Computed values

PBEsol on r2SCAN+rVV10 geometries predicts that a polar o-phase (Pca21) HfO2 (100) film with 6 layers of metal ions and vacuum on both sides (polar axis c, 1×2 cell, bare, doped with 2 La for Hf and 1 O vacancy per 51 Å² cell, dopants in the outermost cation layer) (remark: the same calculation in r2SCAN+rVV10 missed its lab check; the doped film is only metastable; the doped film is only metastable with the dopants in the middle) has a segregation energy relative to the film center (negative if favorable) of -1.385 eV per La.
one-shot HSE06 on r2SCAN+rVV10 orbitals and geometries gives a free-standing (100) film of 6 cation layers cut from polar orthorhombic (Pca21) Hf0.5Zr0.5O2 (polar axis c, Hf and Zr in alternate planes, 1×2 cell, bare, doped with 1 La for Hf and 1 interstitial H per 51 Å² cell, dopants in the outermost cation layer at the face with the lower vacuum level before doping) (remark: the same calculation in r2SCAN+rVV10 missed its lab check; the doped film is only metastable) a segregation energy relative to the film center (negative if favorable) of -2.483 eV per La.